compound; space group; system; theory; result
TiSi3O8; Cmmm; -2.4% biaxial strain in the (100) plane, other dimensions held; DFT (PBEsol); "average nearest-neighbor distance 1.768 angstrom; shortest Ti–neighbor distance in the first coordination shell 1.885 angstrom; longest Ti–neighbour distance in the first coordination sphere 1.894 angstrom"
GePS3; Pc, monoclinic; on the lattice of SnPS3; r2SCAN+rVV10; "average nearest-neighbor distance 2.114 angstrom; average distance from the Ge site to its first coordination shell 2.584 angstrom"